DFT results

We ran RPBE on r2SCAN geometries on the recoil ejection of F from the surface of fluorinated monoclinic HfO2(001), with 7.6 bridging F per nm², then modified (added HF: 0.9 per nm²) (topmost F, bonded to 1 surface Hf atom, initial velocity along the outward normal, 1.06 nm² supercell, T = 0 K) (remark: not checked against measurements) and found that its single-point removal energy of neutral F with no geometry optimization is 6.90 eV.